Computed values

Crystal; System; Functional; Remark; Result
bare Cu(111); "reaction Hf(NMe2)4 → C8H23HfN4* + H* (by C-H scission; Hf(NMe2)4 = tetrakis(dimethylamido)hafnium) at a full inhibitor layer of trichloro(propyl)silane (bound by Si(nPr)Cl3 → SiC3H7Cl2* + Cl*; 2.0 per nm²), 1.48 nm² cell, gas at 10 Pa"; transition-state theory on rev-vdW-DF2//r2SCAN+rVV10; "not checked against measurements; an unconfirmed saddle; the inhibitors move aside, over an unknown barrier; with estimated vibrations"; "Arrhenius activation energy of the reaction from the adsorbed state (250 °C) 0.38 eV; log10 of the rate constant of the reaction from the adsorbed state in s⁻¹ (250 °C) 6.2; log10 of the reverse rate constant in s⁻¹ (250 °C) 8.7; log10 of the reaction probability per collision (250 °C) -7.8"
amorphous SiO2 surface with an OH density of 4.1 nm⁻²; reaction OH* + FC6H4NH2 → C6H5FN* + H2O, cell footprint 1.45 nm², gas pressure set to 10 Pa; transition-state theory on r2SCAN+rVV10; "this method missed its lab check on sticking probabilities; one patch of a glass that a learned potential made; the slab has a lower form"; "Arrhenius activation energy of the reaction from the adsorbed state (250 °C) 1.57 eV; log10 of the prefactor of the reaction from the adsorbed state in s⁻¹ (250 °C) 12.7; log10 of the rate constant of the reaction from the adsorbed state in s⁻¹ (250 °C) -2.5; log10 of the reverse rate constant in s⁻¹ (250 °C) 3.9; log10 of the reaction probability per collision (250 °C) -10.7"
amorphous HfO2 with 6.7 OH per nm²; "reaction [CH3S]* + HfCp(NMe2)3 → NMe2* + [CH3S]Hf(C5H5)(NMe2)2 (HfCp(NMe2)3 = (cyclopentadienyl)tris(dimethylamido)hafnium) at a full inhibitor layer of methanethiol (bound by MeSH + OH* → CH3S* + H2O; 3.3 per nm²), 1.19 nm² cell, gas at 10 Pa"; transition-state theory on ωB97M-V//r2SCAN+rVV10; "not checked against measurements; from a constrained structure, not a true saddle; one patch of a glass that a learned potential made; the true top may be higher; with estimated vibrations"; "Arrhenius activation energy of the reaction from the adsorbed state (250 °C) 0.63 eV; log10 of the rate constant of the reaction from the adsorbed state in s⁻¹ (250 °C) 2.0; log10 of the reverse rate constant in s⁻¹ (250 °C) 6.8; log10 of the reaction probability per collision (250 °C) -7.0"
bare TiN(100) slab; "reaction Mo(cht)(CO)3 → C10H7MoO3* + H* (by C-H scission, on the surface's metal atoms; Mo(cht)(CO)3 = tricarbonyl(cycloheptatriene)molybdenum) at a full inhibitor layer of acetic acid (bound by AcOH → C2H3O2* + ½ H2; 5.6 per nm²), less one molecule per cell,, cell footprint 1.78 nm², gas pressure set to 10 Pa"; transition-state theory on optB88-vdW//r2SCAN+rVV10; "not checked against measurements; with estimated vibrations"; "Arrhenius activation energy of the reaction from the adsorbed state (250 °C) 2.43 eV; log10 of the rate constant of the reaction from the adsorbed state in s⁻¹ (250 °C) -10.3; log10 of the reverse rate constant in s⁻¹ (250 °C) 11.7; log10 of the reaction probability per collision (250 °C) -18.3"